DFT results

tetragonal Hf₃SnO₈ in #115 by HSE06@PBE -> computed smallest direct gap 4.276 eV
tetragonal Li₃PS₄ in #121, biaxially strained by +0.75% in the (110) plane by HSE06@PBE -> computed smallest direct gap 3.885 eV
tetragonal PbTiO₃, +0.75% uniaxial strain parallel to [110] by revPBE -> computed smallest direct gap 2.984 eV
Pb₃GeSSe₂Te, atomically thin sheet by hybrid DFT (HSE06) -> computed smallest direct gap 1.607 eV
tetragonal Ga₂AlP₃ in #119, biaxially strained by +0.75% in the (001) plane by DFT (PBEsol) -> computed smallest direct gap 1.574 eV
tetragonal ZrGeO₄ in #115 by GW (G0W0 from PBEsol) -> computed smallest direct gap 2.265 eV
W4S3Se5 in Cm by HSE06@PBE -> computed smallest direct gap 1.710 eV
monoclinic ordered Sn₀.₁₂₅Ge₀.₁₂₅Si₀.₇₅ in #8, biaxially strained by +1.6% in the (010) plane by PBE0@PBE -> computed smallest direct gap 1.788 eV